First-principles data

Formula	System	Functional	r(P-Al), bond formed, in the product geometry [Å]	r(H-As), bond formed, in the product geometry [Å]
clean (110)-oriented GaAs surface	reaction PH3(g) → PH2* + H* (dissociative adsorption; PH2 goes to the Al atom and H to the As atom) at two bonded surface atoms (bare Al and bare As), cell cross-section 1.35 nm² parallel to the surface	r²SCAN+rVV10	2.34	1.51